Calculated properties

Compound & Symmetry & Functional & Calculated band gap [eV] \\
\hline
monoclinic ordered In$_{0.75}$Ga$_{0.25}$Te$_{0.25}$Se$_{0.5}$S$_{0.25}$ & No. 6 & optB88-vdW & 0.3 \\
tetragonal ScTiZr$_6$Cu$_4$ & No. 107 & HSE06 hybrid DFT & 0.0 \\